Calculated properties

Task: estimate the DFT-r2SCAN result for Al migration by the interstitial mechanism in MgO (Fm-3m) (path: the lowest for long-range travel, charge +3) (remark: not checked against measurements).
Answer: lowest principal value of the elastic dipole difference, saddle point minus orientation-averaged ground state (positive = expansive) -1.8 eV, intermediate principal value of the saddle-point elastic dipole tensor relative to the orientation-averaged ground state (positive = expansive) 1.2 eV and highest principal value of the activation elastic dipole tensor (saddle point minus orientation-averaged ground state, positive for expansion) 1.2 eV